Simulation summary

Pu2O2S (plutonium(III) oxysulfide) [P-3m1, trigonal], +2.4% strain along the [0001] axis, no transverse cell relaxation | DFT-PBEsol (remark: without LO-TO splitting) | top zone-centre optical mode: 388 cm-1
NiCu4S5 [I-4] | MACE-MPA-0 (machine-learned potential) (remark: without LO-TO splitting) | top zone-centre optical mode: 301 cm-1
WMo7 [Fm-3m] | MACE-MPA-0 (machine-learned potential) (remark: without LO-TO splitting) | top zone-centre optical mode: 207 cm-1
LuNbO4 (lutetium orthoniobate) [I41/amd, tetragonal] | MACE-MPA-0+D3(BJ) (machine-learned potential) (remark: without LO-TO splitting) | top zone-centre optical mode: 900 cm-1
rubidium palladium oxide (Rb2PdO2) [Immm, orthorhombic] | DFT (LDA) (remark: without LO-TO splitting) | top zone-centre optical mode: 525 cm-1
Si (elemental silicon) [C2/m, monoclinic], (010) in-plane biaxial strain of +2.4% | DFT-PBEsol (remark: without LO-TO splitting) | top zone-centre optical mode: 508 cm-1 [experiment: unstrained Si (diamond, Fd-3m): highest zone-centre phonon 519.5 cm⁻¹ (Raman)]
Sc-Zn-Al compound Sc2ZnAl [P4/mmm, tetragonal] | MACE-MPA-0 (machine-learned potential) (remark: without LO-TO splitting) | top zone-centre optical mode: 264 cm-1
Mg3ZnSTeSe2 [Amm2] | PET-OMAD-S (machine-learned potential) (remark: without LO-TO splitting) | top zone-centre optical mode: 315 cm-1